Calculated properties

According to rev-vdW-DF2//r2SCAN+rVV10, the reaction Ru(EtCp)2 → RuC14H17* + H* (Ru(EtCp)2 = bis(ethylcyclopentadienyl)ruthenium) at a full inhibitor layer of aniline (bound by aniline → C6H6N* + H*; 1.4 per nm²), less one molecule per cell, on dried a-SiO₂ with strained, exposed Si sites and 1.4 free OH/nm² (1.45 nm² supercell) (remark: not checked against measurements; an unconfirmed saddle; crowded by its periodic images; one patch of a glass that a learned potential made; the slab has a lower form) has an ETS − EIS, with the adsorbed state as initial state (IS) of 0.62 eV.

According to r2SCAN+rVV10, the reaction MoOF3* + H2 → MoHF3(OH)* on amorphous HfO2 with 6.7 OH per nm², carrying the product of O-H* + MoOF4 → O-MoOF3* + HF (1.19 nm² cell) (remark: not checked against measurements; one patch of a glass that a learned potential made; the precursor's own reaction is doubtful) has an ETS − EIS, with the adsorbed state as initial state (IS) of 1.91 eV, an apparent barrier (transition state vs. separated reactants) of 1.82 eV and a reaction energy from the separated reactants to the adsorbed products of 0.66 eV.

At the rev-vdW-DF2//r2SCAN+rVV10 level, the reaction C2H5O* + H2O → EtOH + OH* at a full inhibitor layer of ethanol (bound by EtOH + OH* → C2H5O* + H2O; 3.4 per nm²) on amorphous MoO3 with 4.1 OH per nm² (a model of molybdenum's native oxide) (1.46 nm² cell) (remark: r2SCAN+rVV10 missed its lab check on layers' densities and losses; one patch of a glass that a learned potential made) shows an ETS − EIS, with the adsorbed state as initial state (IS) of 0.68 eV, an apparent barrier (transition state vs. separated reactants) of 0.33 eV and a net reaction energy with reactants and products at infinite separation of 0.11 eV.

According to optB88-vdW//r2SCAN+rVV10, the reaction Cl* + HfCp(NMe2)3 → NMe2* + Hf(C5H5)Cl(NMe2)2 (HfCp(NMe2)3 = (cyclopentadienyl)tris(dimethylamido)hafnium) on Cl- and NH-capped β-Si₃N₄(0001) (6.0 and 6.0 sites/nm², respectively) (1.50 nm² supercell) (remark: r2SCAN+rVV10 missed its lab check on barriers) has an ETS − EIS, with the adsorbed state as initial state (IS) of 2.69 eV and an apparent barrier (transition state vs. separated reactants) of 1.89 eV.

At the optB88-vdW//r2SCAN+rVV10 level, the reaction Hf(MeCp)2Me2 → Hf(MeCp)Me2* + MeCp* (Hf(MeCp)2Me2 = dimethylbis(methylcyclopentadienyl)hafnium) on bare TiN(100) surface (1.78 nm² supercell) (remark: r2SCAN+rVV10 missed its lab check on barriers) shows an ETS − EIS, with the adsorbed state as initial state (IS) of 1.39 eV and an apparent barrier (transition state vs. separated reactants) of 0.18 eV.

According to r2SCAN+rVV10, the reaction C4H9S* → C4H9* + S* at a full inhibitor layer of butanethiol (bound by BuSH → C4H9S* + ½ H2; 5.3 per nm²) on W(110), with half a layer of O in threefold hollows (2×1) (1.70 nm² cell) (remark: this method missed its lab check on layers' densities and losses) has an energy barrier of 0.90 eV.

At the RPBE//r2SCAN+rVV10 level, the reaction Cu(hfac)2 → Cu(hfac)* + hfac* (Cu(hfac)2 = bis(hexafluoroacetylacetonato)copper) on bare Ru(0001) (1.57 nm² cell) (remark: r2SCAN+rVV10 missed its lab check on barriers; a higher saddle may lie on the way; an unconfirmed saddle; crowded by its periodic images; the adsorbed molecule has a nearly broken bond) shows an ETS − EIS, with the adsorbed state as initial state (IS) of 0.39 eV.

At the HSE06-D3(BJ)//r2SCAN+rVV10 level, the reaction C8H11O2Si* + H* → C6H6 + C2H6O2Si* at a full inhibitor layer of trimethoxy(phenyl)silane (bound by SiPh(OMe)3 + H* → SiC8H11O2* + CH4O; 1.8 per nm²) on amorphous Al2O3 with 7.2 OH per nm² (1.11 nm² cell) (remark: r2SCAN+rVV10 missed its lab check on layers' densities and losses; one patch of a glass that a learned potential made; the slab has a lower form) shows an energy barrier of 1.64 eV and an E_rxn, separated final state of 1.46 eV.

At the RPBE//r2SCAN+rVV10 level, the reaction HfCp(NMe2)3 → C11H22HfN3* + H* (by C-H scission; HfCp(NMe2)3 = (cyclopentadienyl)tris(dimethylamido)hafnium) on bare NiAl(110) surface (0.92 nm² supercell) (remark: r2SCAN+rVV10 missed its lab check on barriers; crowded by its periodic images) shows an ETS − EIS, with the adsorbed state as initial state (IS) of 0.81 eV.

According to r2SCAN+rVV10, the reaction Ru(EtCp)(NC4H4) → Ru(EtCp)* + NC4H4* (Ru(EtCp)(NC4H4) = (ethylcyclopentadienyl)(pyrrolyl)ruthenium) on distorted cubic TaN(100), bare (1.54 nm² supercell) (remark: this method missed its lab check on barriers; a higher saddle may lie on the way; a structure isn't fully relaxed; the adsorbed molecule has a nearly broken bond; the ideal slab's distortion is peculiar to this cell) has an ETS − EIS, with the adsorbed state as initial state (IS) of 0.33 eV.

According to HSE06-D3(BJ)//r2SCAN+rVV10, the reaction Si-H* + GeCl4 → Si-GeCl3* + HCl on Si0.5Ge0.5(100)-(2×1), with one H on each dimer atom (1.22 nm² cell) (remark: r2SCAN+rVV10 missed its lab check on barriers; one random arrangement of the alloy; other bonds change too) has an ETS − EIS, with the adsorbed state as initial state (IS) of 1.60 eV and an apparent barrier (transition state vs. separated reactants) of 1.08 eV.